Calculated properties

Q: What does r²SCAN+rVV10 give for ThSbTe (space group P4/nmm, #129)?
A: The density ρ is 8.94 g/cc, the formation energy ΔE_cp relative to the most competing phases is -50 meV per atom, the energy of cohesion is 5.14 eV/atom and the electronic DOS g(E_F) is 0.41 per eV per atom.

Task: estimate the r2SCAN result for ZnSi2N2Br4 (space group P21).
Answer: density ρ 3.80 g/cc, formation energy ΔE_cp relative to the most competing phases 14 meV per atom and energy of cohesion 3.94 eV/atom

Task: estimate the PBE result for ScVNi2Sn2 (space group P-4m2, #115).
Answer: density ρ 6.96 g/cc, formation energy ΔE_cp relative to the most competing phases 1 meV per atom and energy of cohesion 4.64 eV/atom

Q: What does PBE give for Cs3GdI2Cl4 (space group C2/c, #15)?
A: The density ρ is 3.20 g/cc, the formation energy ΔE_cp relative to the most competing phases is 16 meV per atom and the energy of cohesion is 3.41 eV/atom.

Task: estimate the r2SCAN result for ScRhSi (space group Pnma).
Answer: density ρ 6.12 g/cc, energy of cohesion 5.89 eV/atom and electronic DOS g(E_F) 0.348 per eV per atom

Q: What does r2SCAN give for potassium aluminum molybdate (KAlMo2O8) (space group P-3m1, #164)?
A: The density ρ is 3.42 g/cc, the formation energy ΔE_cp relative to the most competing phases is -15 meV per atom and the energy of cohesion is 5.64 eV/atom.
In the lab, it shows a density of 3.4 g/cm³ (X-ray density).

Task: estimate the r²SCAN+rVV10 result for ErPdSb (space group P63mc, #186).
Answer: density ρ 10.05 g/cc, formation energy ΔE_cp relative to the most competing phases 62 meV per atom and electronic DOS g(E_F) 0.08 per eV per atom

Q: What does r2SCAN give for ScZrTe2 (space group P63/mmc)?
A: The density ρ is 6.57 g/cc, the energy of cohesion is 4.71 eV/atom and the electronic DOS g(E_F) is 0.59 per eV per atom.

Task: estimate the r2SCAN result for L12 TiZn3 (space group Pm-3m).
Answer: density ρ 6.95 g/cc and energy of cohesion 2.49 eV/atom

Task: estimate the PBE result for double perovskite Ba2YOsO6.
Answer: density ρ 7.23 g/cc, formation energy ΔE_cp relative to the most competing phases -49 meV per atom and energy of cohesion 6.00 eV/atom

Q: What does r2SCAN give for Cs3Hg4F13 (space group I4/mmm, #139)?
A: The density ρ is 6.85 g/cc, the formation energy ΔE_cp relative to the most competing phases is 58 meV per atom, the energy of cohesion is 2.66 eV/atom and the electronic DOS g(E_F) is 0.13 per eV per atom.

Q: What does optB86b-vdW give for yttrium fluoride (YF3) (space group P63/mmc, #194)?
A: The density ρ is 4.31 g/cc and the formation energy ΔE_cp relative to the most competing phases is 357 meV per atom.
In the lab, YF3 (orthorhombic, Pnma) shows a density of 5 g/cm³.

Q: What does PBE give for gallium phosphite (Ga2(HPO3)3) (space group Pm, #6)?
A: The density ρ is 2.11 g/cc, the formation energy ΔE_cp relative to the most competing phases is 57 meV per atom and the energy of cohesion is 4.60 eV/atom.

Task: estimate the r2SCAN result for MgAuIn (space group P-62m).
Answer: density ρ 9.21 g/cc, energy of cohesion 2.93 eV/atom and electronic DOS g(E_F) 0.30 per eV per atom

Q: What does rev-vdW-DF2 give for Ge2AsNCl2 (space group Pc, #7)?
A: The density ρ is 3.52 g/cc.

Q: What does r2SCAN give for K2Ni(CN)2 (space group I4/mmm, #139)?
A: The density ρ is 2.14 g/cc, the formation energy ΔE_cp relative to the most competing phases is 135 meV per atom and the energy of cohesion is 4.74 eV/atom.

Q: What does r2SCAN give for Ba3Mg2(CO3)4(C2O4) (space group P-1, #2)?
A: The density ρ is 3.89 g/cc, the formation energy ΔE_cp relative to the most competing phases is 38 meV per atom and the energy of cohesion is 5.95 eV/atom.

Task: estimate the r²SCAN+rVV10 result for RaCd2I4F2 (space group R-3m, #166).
Answer: density ρ 5.80 g/cc, formation energy ΔE_cp relative to the most competing phases 73 meV per atom and energy of cohesion 3.09 eV/atom

Task: estimate the r2SCAN result for PaNpO2F6 (space group R-3, #148).
Answer: density ρ 7.81 g/cc and energy of cohesion 5.97 eV/atom

Q: What does r²SCAN+U give for YCr(BO3)2 (space group R-3, #148)?
A: The density ρ is 4.21 g/cc and the formation energy ΔE_cp relative to the most competing phases is 14 meV per atom.

Q: What does r2SCAN give for CuCdPS4 (space group Pna21, #33)?
A: The density ρ is 3.84 g/cc, the formation energy ΔE_cp relative to the most competing phases is 7 meV per atom and the energy of cohesion is 3.35 eV/atom.

Q: What does r²SCAN+U give for NaVO2 (space group I41/amd, #141)?
A: The density ρ is 4.24 g/cc and the formation energy ΔE_cp relative to the most competing phases is 36 meV per atom.

Q: What does r2SCAN give for dipotassium sodium hexafluoroaluminate (K2NaAlF6) (space group Fm-3m, #225)?
A: The density ρ is 3.04 g/cc, the formation energy ΔE_cp relative to the most competing phases is -47 meV per atom and the energy of cohesion is 4.64 eV/atom.
Measurements on it find a density of 2.99 g/cm³ (elpasolite, measured specific gravity).

Task: estimate the r²SCAN+rVV10 result for RbInSn2Te6 (space group P1, #1).
Answer: density ρ 5.15 g/cc, formation energy ΔE_cp relative to the most competing phases 28 meV per atom and energy of cohesion 2.99 eV/atom

Q: What does PBE give for V5Pd (space group C2/m, #12)?
A: The density ρ is 7.31 g/cc, the formation energy ΔE_cp relative to the most competing phases is 33 meV per atom, the energy of cohesion is 5.16 eV/atom and the electronic DOS g(E_F) is 1.01 per eV per atom.

Task: estimate the PBE result for U3Pd3Sb4 (space group I-43d, #220).
Answer: density ρ 10.91 g/cc, formation energy ΔE_cp relative to the most competing phases -26 meV per atom, energy of cohesion 4.56 eV/atom and electronic DOS g(E_F) 1.66 per eV per atom

Task: estimate the r²SCAN+U+rVV10 result for FeMoO4Br (space group Imm2).
Answer: density ρ 3.86 g/cc and formation energy ΔE_cp relative to the most competing phases 34 meV per atom

Q: What does r²SCAN+U give for FeF3 (space group P6/mmm)?
A: The density ρ is 3.01 g/cc and the formation energy ΔE_cp relative to the most competing phases is 19 meV per atom.
When FeF3 (R-3c) is measured, the density is 3.52 g/cm³ (293 K).

Q: What does r2SCAN give for La3Pr2Au4 (space group P63/mcm)?
A: The density ρ is 9.56 g/cc, the formation energy ΔE_cp relative to the most competing phases is 80 meV per atom and the electronic DOS g(E_F) is 0.97 per eV per atom.

Task: estimate the r2SCAN result for LuBi(BO3)2 (space group P21/m, #11).
Answer: density ρ 7.58 g/cc, formation energy ΔE_cp relative to the most competing phases 74 meV per atom and energy of cohesion 6.19 eV/atom

Q: What does r²SCAN+rVV10 give for indium(I) chloride (InCl) (space group P4/nmm, #129)?
A: The density ρ is 4.39 g/cc and the energy of cohesion is 2.96 eV/atom.
Experiment gives InCl (P213) a density of 4.19 g/cm³ (yellow form) and a cohesive energy of 2.95 eV per atom.

Q: What does r2SCAN give for CeRhAs (space group Pnma)?
A: The density ρ is 8.72 g/cc and the energy of cohesion is 5.35 eV/atom.